DFT results

| compound | space group | method | result |
|---|---|---|---|
| orthorhombic cesium tin antimonide (Cs2SnSb2) | Ibam | PBEsol | hole effective mass (harmonic mean over directions) 0.702 m0; GH 4.71 GPa; E_Hill 12.71 GPa; ν (Hill average) 0.348; speed of sound (longitudinal, polycrystalline) 2.109 km/s; polycrystalline shear wave velocity 1.017 km/s |
| Fe4Cu5 | I4/mmm | PBEsol | bulk elastic modulus 175 GPa |